Pb₂Pa₂O₇ (space group Fd3̄m); HSE; theoretical bandgap 2.70 eV